When the (110) surface plane of Nb₄Ta₃ [I4/mmm, #139] (film thickness 7.0 Å) is calculated with HSE06, the density of states within about 0.2 eV of the Fermi level is 0.875 states/eV per atom.

When Cu₂Y₃Zn₄ [C2/m, #12] is calculated with WC, the density of states within about 0.2 eV of the Fermi level is 0.852 states/eV per atom.

When a 2D sheet of BiNiZr [Cmcm, #63] (N = 2 layers) is calculated with LDA, the density of states within about 0.2 eV of the Fermi level is 0.603 states/eV per atom.

We ran HSEsol on the (001) surface of CoCu2 [P2/m] (6.2 Å film) (remark: doubtful: the run may have ended in a false, metastable or unconverged electronic or spin state) and found that its density of states within about 0.2 eV of the Fermi level is 0.284 states/eV per atom, its spin polarisation near the Fermi level is -17.67 % and its largest spin moment on one atom is 2.279 μB.

When NNi₂Sn₂Sr₂ [C2/m, #12] is calculated with r²SCAN, the density of states within about 0.2 eV of the Fermi level is 0.479 states/eV per atom.

We ran vdW-DF-C09 on the (110) surface plane of N₅Zr₆ [C2/m, #12] (film thickness 13.9 Å) and found that its density of states within about 0.2 eV of the Fermi level is 0.457 states/eV per atom.

When the (100) surface plane of LaRhSn₂ [Cmcm, #63] (film thickness 9.0 Å) is calculated with HSE12s, the density of states within about 0.2 eV of the Fermi level is 0.577 states/eV per atom.

We ran LDA+SOC on the (110) surface plane of AgCoY₂ [P4/mmm, #123] (film thickness 4.7 Å) and found that its density of states within about 0.2 eV of the Fermi level is 1.260 states/eV per atom, its largest spin moment on one atom is 0.235 μB and its largest orbital moment on one atom, in size is 0.018 μB.

We ran HLE17 on MgRu₂Ta [Fm-3m, #225] and found that its density of states within about 0.2 eV of the Fermi level is 0.627 states/eV per atom and its mean Fermi velocity is 4.605 10⁵ m/s.

We ran OFR2 on the (001) surface plane of Ag₆Mg₅Y [P2/m, #10] (film thickness 21.3 Å) and found that its density of states within about 0.2 eV of the Fermi level is 0.391 states/eV per atom.

When the (110) surface of RuRh4Al5 [P4/mmm] (4.2 Å film) is calculated with r²SCAN, the density of states within about 0.2 eV of the Fermi level is 0.614 states/eV per atom.

We ran r²SCAN+D3(BJ) on the (001) surface plane of Nb₃Ti₄ [I4/mmm, #139] (film thickness 11.1 Å) and found that its density of states within about 0.2 eV of the Fermi level is 1.581 states/eV per atom.

When Hf5N4 [I4/m] is calculated with BLYP, the density of states within about 0.2 eV of the Fermi level is 0.434 states/eV per atom.

We ran SCAN+rVV10 on the (10-10) surface plane of PTe₂Y₃ [P-3m1, #164] (film thickness 7.1 Å) and found that its density of states within about 0.2 eV of the Fermi level is 0.660 states/eV per atom.

When the (110) surface plane of CuMgPd₂ [Fm-3m, #225] (film thickness 6.4 Å) is calculated with HSE06, the density of states within about 0.2 eV of the Fermi level is 0.210 states/eV per atom.

When the (100) surface plane of Fe₂Ni₂PdPt₂ [C2/m, #12] (film thickness 8.1 Å) is calculated with PBEsol+SOC, the density of states within about 0.2 eV of the Fermi level is 1.025 states/eV per atom, the largest spin moment on one atom is 3.094 μB and the largest orbital moment on one atom, in size is 0.112 μB.